Computed values

Ru7Co (space group Pmmm), +1.6% biaxial strain in the (001) plane
functional: SevenNet-l3i5 (machine-learned potential)
V/N: 13.9 A^3/atom

BeCd2Te3 (space group P3m1)
functional: PET-OMat-S (machine-learned potential)
V/N: 31.6 A^3/atom

BaAl₄Si₃ (space group P4/mmm, No. 123)
functional: PET-MAD-S 1.6 (machine-learned potential)
V/N: 21.4 A^3/atom

In₂Al₈P₅Sb₅ (space group Cm, No. 8)
functional: DFT (PBE)
V/N: 26.2 A^3/atom

CdZnSe2 (space group R3m), +1% biaxial strain in the (0001) plane
functional: PET-OMAD-S+D3(BJ) (machine-learned potential)
V/N: 24.7 A^3/atom

Cd₂Mn₂O₇ (space group Fd-3m, No. 227)
functional: DFT (PBEsol)
V/N: 10.6 A^3/atom

Ti₃Mo₃Al₂C₄ (space group P-3m1, No. 164)
functional: r2SCAN meta-GGA
V/N: 12.3 A^3/atom

Y₃Sn₆N₁₁ (space group P4bm, No. 100)
functional: DFT (PBEsol)
V/N: 16.0 A^3/atom